Calculated properties

| crystal | space group | system | functional | remark | surface energy [J/m2] |
|---|---|---|---|---|---|
| Mo<sub>4</sub>Ta<sub>5</sub>(110) surface | I4/mmm, No. 139 | film 20.4 angstroms in thickness | DFT-LDA | doubtful: it includes the strain energy of another functional's geometry | 3.13 |
| CoAuS<sub>2</sub>(10-10) surface | R-3m, No. 166 | film 3.8 angstroms in thickness | DFT (r2SCAN) | - | 0.88 |
| GaAu<sub>2</sub>Y<sub>3</sub>Mg<sub>3</sub>(10-10) surface | P-62m, No. 189 | film 6.6 angstroms in thickness | hybrid DFT (HSE06) | doubtful: it includes the strain energy of another functional's geometry | 1.31 |
| NbTaO<sub>5</sub>(010) surface | P2<sub>1</sub>/m, No. 11 | film 3.8 angstroms in thickness | SevenNet-l3i5 (machine-learned potential) | - | 0.54 |